Simulation summary

Task: estimate the HISS result for a Ga DB (As_3 back-bonds) with added Cl near the Al2O3/In0.5Ga0.5As(110) interface (1.1 Å into the In0.5Ga0.5As from interface 1, the upper (110) face of In0.5Ga0.5As against Al2O3) (remark: one site in one model; shallow levels aren't counted; a lower structure may be missing; the passivant also bonds to other atoms).
Answer: stable charge across the gap of In0.5Ga0.5As 0.00 e